Computed values

DFT (LDA) gives ZrIr8 [I4/mmm] (remark: doubtful: it includes the strain energy of another functional's geometry) a formation energy from the elements of -0.22 eV atom⁻¹.

MACE-MPA-0 (machine-learned potential) predicts that Pt2NiPdTe8 [P-1] (remark: doubtful: it includes the strain energy of another functional's geometry) has a formation energy from the elements of -0.37 eV atom⁻¹.

BLYP predicts that CdPbP2 [P-4m2] has a formation energy from the elements of 0.00 eV atom⁻¹.

PET-OMat-S (machine-learned potential) gives Cd5S4Se [I4/m] a formation energy from the elements of -0.50 eV atom⁻¹.

r2SCAN+rVV10 predicts that Ti2VMoS8 [Pmm2] has a formation energy from the elements of -1.22 eV atom⁻¹.

SOGGA predicts that CoNi3S4 [P-43m] has a formation energy from the elements of -0.42 eV atom⁻¹.

SevenNet-0 (machine-learned potential) gives CaSn2S3 [P-3m1] a formation energy from the elements of -0.95 eV atom⁻¹.

SevenNet-l3i5 (machine-learned potential) predicts that ZnSnGeO5 [C2/c] has a formation energy from the elements of -1.57 eV atom⁻¹.